DFT results

KTl2AuO2 (potassium thallium gold oxide) (space group Pnnm) by rev-vdW-DF2 => ΔHf -0.8 eV per atom
Li-Sc-Pd compound Li2ScPd (space group F-43m) by GGA-PBE => ΔHf -0.3 eV per atom
Sr2MgIr3 (space group P63/mmc) by r²SCAN => ΔHf -0.3 eV per atom
CuMnO3 (copper manganese oxide) (space group R3c) by r²SCAN => ΔHf -1.4 eV per atom